| Compound | System | Method | Remark | Result |
|---|---|---|---|---|
| metathesis reaction RhH(CO)$_{4}$ + Ga(CH$_{3}$)$_{3}$ → Rh(CH$_{3}$)(CO)$_{4}$ + GaH(CH$_{3}$)$_{2}$ in the gas phase | - | PW6B95-D3(BJ)//ωB97X-D3(BJ) | not checked against measurements | ΔH$_{rxn}$ at 298 K 61.2 kJ/mol |
| Ta(CH$_{3}$)$_{3}$Cl$_{2}$ adsorbed on the Si-terminated TaSi$_{2}$(10$\bar{1}$2) surface pre-covered by 7.9 Cl nm⁻² | simulation cell of 1.53 nm² in the surface plane | rev-vdW-DF2 | this method missed its lab check on clean surfaces; the surface itself rearranges; the layer rearranges into a lower form than its reference; may include a further rebuilding of the surface | adsorption energy (negative values indicate binding) -0.42 eV |